DFT results

- La₂GaSbO₇ in Imma, orthorhombic: DFT (r2SCAN) total (electronic + ionic) dielectric constant 19.2
- RbEu₃F₁₀ in Fm-3m, cubic: r2SCAN and HSE06 total (electronic + ionic) dielectric constant 9.5
- Au₃VSe₄ in P-43m, cubic: r2SCAN and r2SCAN+rVV10 total (electronic + ionic) dielectric constant 10.3
- AlRhO3 in P63/mmc: DFT (r2SCAN) total (electronic + ionic) dielectric constant 10.1
- gamma-Zn₃(PO₄)₂ in P2₁/c, monoclinic: DFT (r2SCAN) total (electronic + ionic) dielectric constant 10.1
- beta-V₂O₅ in P2₁/m, monoclinic: r2SCAN and r2SCAN+rVV10 total (electronic + ionic) dielectric constant 28.9; vs measured: V2O5 (Pmmn): static permittivity 14
- γ-LiFeO₂: r2SCAN+U and HSE06 total (electronic + ionic) dielectric constant 28.2
- monoclinic CsHSO₄: DFT (r2SCAN) total (electronic + ionic) dielectric constant 5.5
- Cr₃RhS₆ in R-3, rhombohedral: r2SCAN and HSE06 total (electronic + ionic) dielectric constant 15.3
- A-type Pr₂O₃: DFT (r2SCAN) total (electronic + ionic) dielectric constant 20.8; vs measured: static permittivity 14.9 (hexagonal, bulk value)
- CaMnSiO4 in Pnma: r2SCAN+U and HSE06 total (electronic + ionic) dielectric constant 8.3
- Ba₂SeS₆ in P-1, triclinic: r2SCAN and r2SCAN+rVV10 total (electronic + ionic) dielectric constant 11.6
- ordered Ba₀.₇₅Sr₀.₂₅MoO₄ in P1, triclinic: DFT (r2SCAN) total (electronic + ionic) dielectric constant 9.5
- Al₁₀Si₂O₁₉ in Pm, monoclinic: DFT (r2SCAN) total (electronic + ionic) dielectric constant 6.2
- Ca₄LuO(BO₃)₃ in Cm, monoclinic: DFT (r2SCAN) total (electronic + ionic) dielectric constant 10.3
- Ca4Te3S in P2/c: r2SCAN and r2SCAN+rVV10 total (electronic + ionic) dielectric constant 12.2